DFT results

At the HSE06 hybrid DFT level, F5GeK2NaO (I4mm) (+1.5% isotropic strain within the (110) plane) shows an atomic volume of 14.6 Å³ per atom.